Calculated properties

compound, symmetry, case, functional, remark, result
Cr2PdTe6, #162, "2D form, 1 layer", r2SCAN+rVV10, -, theoretical electronic band gap 0.00 eV
CsAgCl3, I4/mmm, "Ba substituting for Cs, 1 in 6", rev-vdW-DF2, -, density of states within about 0.4 eV of the Fermi energy 0.266 states/eV per atom
CaCoPdGe2, I-4m2, "(100) surface, 6.1 Å film", TASK, -, theoretical electronic band gap 0.00 eV
Ba2Ti5O9, #123, "neutral interstitial H (H_i), 32-atom cell, from the pure elements", HSE06, doubtful: it includes the strain energy of another functional's geometry, E_f -0.82 eV
Ga5AlNP5, #6, "Zn on the Ga site (ZnGa) (site 4 of 5), 1 in 10", HSE06, "doubtful: the k-mesh, or the interpolation on it, may be too coarse", theoretical widest band gap in the vicinity of the Fermi level 0.509 eV
Sr2RuH6, Fm-3m, "(110) surface, 8.0 Å film", TM, doubtful: it includes the strain energy of another functional's geometry, E_surf 0.87 J/m2
CrPd2Au, #123, -, HISS, -, atomic volume 15.8 A^3/atom
Ca3Ni7B2, #12, "Ag on the Ni site (AgNi) (12-fold site), 1 in 21", HSE06, -, density of states within about 0.4 eV of the Fermi energy 0.242 states/eV per atom